Computed values

At the DFT (r2SCAN) level, delafossite SmCuO₂ shows a density of states within about 0.2 eV of the Fermi level of 1.231 states/eV per atom, a mean Fermi velocity of 0.459 10⁵ m/s, a spin polarisation near the Fermi level of 100 % and a largest spin moment on one atom of 4.925 μB.
At the DFT (r2SCAN) level, the Ti₂Nb₃Ru₅ (100) surface (C2/m, no. 12) (film 19.4 angstroms in thickness) shows a density of states within about 0.2 eV of the Fermi level of 0.672 states/eV per atom.
At the AM05 level, Ni₂AuCuSn₄ (P3̄m1, no. 164) shows a density of states within about 0.2 eV of the Fermi level of 0.432 states/eV per atom.
At the SOGGA level, the CoCuSn₄ (112̄0) surface (R3̄m, no. 166) (film 6.6 angstroms in thickness) shows a density of states within about 0.2 eV of the Fermi level of 0.776 states/eV per atom.
According to DFT-PBEsol, a (10-10) film of Mg3RhCu2In3 (about 13 Å thick (on the ordered crystal's own axes), with Hg for the outermost In) has a density of states within about 0.2 eV of the Fermi level of 0.427 states/eV per atom.
At the DFT (r2SCAN) level, the Nb₂WSi₂ (101) surface (P4/mbm, no. 127) (film 9.3 angstroms in thickness) shows a density of states within about 0.2 eV of the Fermi level of 0.576 states/eV per atom.
According to r2SCAN+D3(BJ)-ATM+SOC, the HfPd₅In₄ (110) surface (P4/mmm, no. 123) (film 9.4 angstroms in thickness) (remark: doubtful) has a density of states within about 0.2 eV of the Fermi level of 0.394 states/eV per atom.
At the DFT-PBEsol level, the Zr₅C₄ (101̄1) surface (R3̄m, no. 166) (film 8.6 angstroms in thickness) shows a density of states within about 0.2 eV of the Fermi level of 0.739 states/eV per atom.
According to DFT-PBEsol, the Zr₃SiN (100) surface (Cmcm, no. 63) (film 6.9 angstroms in thickness) has a density of states within about 0.2 eV of the Fermi level of 0.926 states/eV per atom.
At the DFT-PBEsol level, a (112̄0)-cut slab of La₂NiCuO₆ (≈11-Å-thick layer) shows a density of states within about 0.2 eV of the Fermi level of 0.336 states/eV per atom.
According to DFT (r2SCAN), the Eu₂O₂S (101̄1) surface (P3̄m1, no. 164) (film 11.9 angstroms in thickness) has a density of states within about 0.2 eV of the Fermi level of 0.635 states/eV per atom, a spin polarisation near the Fermi level of 99.98 % and a largest spin moment on one atom of 6.167 μB.
According to mBEEF, the Sc₅Pt₄Zn (101) surface (P4/mmm, no. 123) (film 13.0 angstroms in thickness) has a density of states within about 0.2 eV of the Fermi level of 0.597 states/eV per atom.
According to DFT (LDA), the Rh₄Zn₃Sb (100) surface (I4/mmm, no. 139) (film 4.3 angstroms in thickness) has a density of states within about 0.2 eV of the Fermi level of 0.795 states/eV per atom.
According to HSE12s, the Mg₄In₅Ga (110) surface (P4/mmm, no. 123) (film 9.1 angstroms in thickness) has a density of states within about 0.2 eV of the Fermi level of 0.393 states/eV per atom.
At the hybrid DFT (HSE06) level, a (110)-cut slab of SrTl (approx. thickness 8 Å, Mg instead of the outermost Sr) (remark: doubtful) shows a density of states within about 0.2 eV of the Fermi level of 0.615 states/eV per atom.
At the DFT (r2SCAN) level, the Sc₃Co₂Pd (110) surface (P4/mmm, no. 123) (film 4.4 angstroms in thickness) shows a density of states within about 0.2 eV of the Fermi level of 0.849 states/eV per atom, a spin polarisation near the Fermi level of -35.79 % and a largest spin moment on one atom of 1.343 μB.
According to hybrid DFT (HSE06), In₆Ga₂Bi (C2/m, no. 12) (remark: doubtful) has a density of states within about 0.2 eV of the Fermi level of 0.387 states/eV per atom.
At the DFT-PBEsol level, the Ta₂CN (110) surface (Cmc2₁, no. 36) (film 12.4 angstroms in thickness) shows a density of states within about 0.2 eV of the Fermi level of 0.487 states/eV per atom.
At the DFT-PBEsol level, the (010) surface of ZrTiMo2C4 (C2/m) (6.2 Å film) shows a density of states within about 0.2 eV of the Fermi level of 0.543 states/eV per atom.
At the DFT-PBEsol level, the AgIn₂Sn₂ (100) surface (I4mm, no. 107) (film 13.0 angstroms in thickness) shows a density of states within about 0.2 eV of the Fermi level of 0.467 states/eV per atom.
At the DFT (LDA) level, a 2D slab of Mo₃VSe₇Te (Cm, no. 8) (2-layer) shows a density of states within about 0.2 eV of the Fermi level of 0.484 states/eV per atom.
At the r2SCAN+SOC level, the (11-20) surface of Ba2AgCu (R3m) (4.6 Å film) shows a density of states within about 0.2 eV of the Fermi level of 0.559 states/eV per atom.
According to vdW-DF3-opt1, Nb₅VW₄ (P4/mmm, no. 123) has a density of states within about 0.2 eV of the Fermi level of 0.861 states/eV per atom.
At the DFT (r2SCAN) level, the Sc₃RhNi₂ (101) surface (P4/mmm, no. 123) (film 9.0 angstroms in thickness) (remark: doubtful) shows a density of states within about 0.2 eV of the Fermi level of 0.618 states/eV per atom.
At the DFT-PBEsol level, the RuIr₄Co₃ (110) surface (P4/mmm, no. 123) (film 9.3 angstroms in thickness) (remark: doubtful) shows a density of states within about 0.2 eV of the Fermi level of 1.405 states/eV per atom, a spin polarisation near the Fermi level of -10.84 % and a largest spin moment on one atom of 1.420 μB.
According to rVV10, a 2D slab of SnMoSe₄ (Cm, no. 8) (4-layer) has a density of states within about 0.2 eV of the Fermi level of 0.481 states/eV per atom.
According to DFT-PBEsol, the Pd₃AuBi₆Sb₂ (0001) surface (R3̄, no. 148) (film 7.9 angstroms in thickness) (remark: doubtful: the cells may differ in a second way, such as a distortion that only some of them made, so their differences needn't come from the stated change) has a density of states within about 0.2 eV of the Fermi level of 0.490 states/eV per atom.
At the DFT (r2SCAN) level, the TaNiSi (101̄1) surface (R3̄m, no. 166) (film 6.6 angstroms in thickness) shows a density of states within about 0.2 eV of the Fermi level of 0.842 states/eV per atom.
At the hybrid DFT (HSE06) level, the ZrMoSi (100) surface (Pnma, no. 62) (film 3.5 angstroms in thickness) shows a density of states within about 0.2 eV of the Fermi level of 0.534 states/eV per atom.
At the MS1 level, the Au₄Ag₃Sn₂ (001) surface (C2/m, no. 12) (film 17.1 angstroms in thickness) shows a density of states within about 0.2 eV of the Fermi level of 0.287 states/eV per atom.
At the vdW-DF2 level, a (101)-cut slab of ScZrSe (thickness: approx. 10 Å, indexing: ordered cell, substitution: Y for outermost Sc) shows a density of states within about 0.2 eV of the Fermi level of 0.931 states/eV per atom.
According to DFT-PBEsol, the (010) surface of Sr5AgO6 (C2/m) (10.5 Å film) has a density of states within about 0.2 eV of the Fermi level of 0.394 states/eV per atom.